DFT results

Formula, Symmetry, System, Functional, Result
O5Y2Zr, "P21/c, No. 14", "temperature: 300, grain: 20", Boltzmann equation in the hybrid HSE06, "mean relative phonon linewidth at room temperature (BTE, HSE06) 8.54 %"
OsTi5, "C2/m, No. 12", (30-1) surface plane, r²SCAN, WF 3.5 eV